Computed values

transition-state theory on r2SCAN+rVV10 run on otherwise bare Si(001)-(2×1), reaction Si2H5* → SiH2* + SiH3* (decomposition of an adsorbed fragment; the group's SiH3 moves to a surface Si atom that is three or more bonds from its site, and its Si atom bonds to a surface Si atom that is two bonds from its site) at the two atoms of one dimer (Si-Si2H5 and Si-H), surface cell area 2.36 nm² (remark: this method missed its lab check on barriers; a state with two lone dangling bonds may have a lower, spin-polarized form; other bonds change too) finished: log10 of the rate constant in s⁻¹ at 400 °C = 1.5, log10 of the rate constant in s⁻¹ at 600 °C = 4.0, log10 of the rate constant in s⁻¹ at 800 °C = 5.6, log10 of the rate constant in s⁻¹ at 1000 °C = 6.7
transition-state theory on rev-vdW-DF2//r2SCAN+rVV10 run on otherwise hydrogen-covered silicon (111) surface, reaction Br* + H* → HBr(g) (recombinative desorption) at two neighbouring top atoms (Ge-Br and Ge-H), surface cell area 1.15 nm² (remark: r2SCAN+rVV10 missed its lab check on barriers; the products lie above the transition state) finished: log10 of the rate constant in s⁻¹ at 400 °C = -2.6, log10 of the rate constant in s⁻¹ at 600 °C = 1.1, log10 of the rate constant in s⁻¹ at 800 °C = 3.5, log10 of the rate constant in s⁻¹ at 1000 °C = 5.1
transition-state theory on rev-vdW-DF2//r2SCAN+rVV10 run on amorphous SiO₂ with 4.1 OH/nm², reaction O-H* + Si(nPr)Cl3 → O-SiCl3* + C3H8 (first ligand exchange), surface cell area 1.45 nm² (remark: r2SCAN+rVV10 missed its lab check on barriers; one patch of a glass that a learned potential made) finished: log10[k(300 °C)/s⁻¹], starting from the adsorbed state = -5.1, log10[k(400 °C)/s⁻¹], starting from the adsorbed state = -2.5
transition-state theory on r2SCAN+rVV10 run on Rh(111) with 4.0 F per nm² on its terrace, etch step *RhF2 + *F → RhF3(g) (the Rh is an adatom, and takes F from the terrace), 0.99 nm² cell (remark: not checked against measurements; its electronic state is in doubt; r2SCAN+rVV10's magnetism here may be an artefact; the products lie above the transition state) finished: log10 of the rate constant for crossing the barrier (in s⁻¹) at 25 °C = 6.9, log10 of the rate constant for crossing the barrier (in s⁻¹) at 250 °C = 9.5, log10 of the rate constant for crossing the barrier (in s⁻¹) at 600 °C = 10.9